{"formula": "LaNiSn2", "sg": "Cmcm", "case": "(010) surface, ending in Sn over La", "xc": "DFT (r2SCAN)", "azimuthally averaged tensile surface stress [N/m]": 0.5}
{"formula": "CeNiGa2", "sg": "Cmmm", "case": "(131) surface, ending in Ni over Ga", "xc": "DFT (r2SCAN)", "azimuthally averaged tensile surface stress [N/m]": 0.1}
{"formula": "rock-salt MgSe", "sg": "Fm-3m", "case": "(210) surface, ending in MgSe over MgSe", "xc": "DFT (r2SCAN)", "azimuthally averaged tensile surface stress [N/m]": 0.6}
{"formula": "pavonite (AgBi₃S₅)", "case": "(11-1) surface, terminated by S over BiS", "xc": "DFT (r2SCAN)", "azimuthally averaged tensile surface stress [N/m]": 0.3}
{"formula": "CaWO4", "sg": "I41/a", "case": "(101) surface, ending in CaO over O", "xc": "DFT (r2SCAN)", "azimuthally averaged tensile surface stress [N/m]": 0.0}
{"formula": "Mg₂In₃Sn₃(001) slab", "sg": "#47", "case": "terminated by a half layer of Sn over MgIn", "xc": "DFT (r2SCAN)", "azimuthally averaged tensile surface stress [N/m]": 1.4}
{"formula": "Sr₂Mg₃Cu₂(010) slab", "sg": "#12", "case": "terminated by Sr₂Mg₃Cu₂ over Sr₂Mg₃Cu₂", "xc": "DFT (r2SCAN)", "azimuthally averaged tensile surface stress [N/m]": 0.6}
{"formula": "Zr₃P(100) slab", "sg": "#86", "case": "terminated by Zr over P", "xc": "DFT (r2SCAN)", "azimuthally averaged tensile surface stress [N/m]": 2.4}
{"formula": "ZrMoO₅(001) slab", "sg": "#15", "case": "terminated by a half layer of Zr over O", "xc": "DFT (r2SCAN)", "azimuthally averaged tensile surface stress [N/m]": -0.1}
{"formula": "1T-LiTiS₂(10-10) slab", "sg": "#164", "case": "terminated by S over LiTi", "xc": "DFT (r2SCAN)", "azimuthally averaged tensile surface stress [N/m]": 0.6}
{"formula": "MgIn₂N₂(0001) slab", "sg": "#166", "case": "terminated by In over N", "xc": "DFT (r2SCAN)", "azimuthally averaged tensile surface stress [N/m]": 1.6}
{"formula": "CoAl₃(010) slab", "sg": "#62", "case": "terminated by Al over CoAl", "xc": "DFT (r2SCAN)", "azimuthally averaged tensile surface stress [N/m]": 1.0}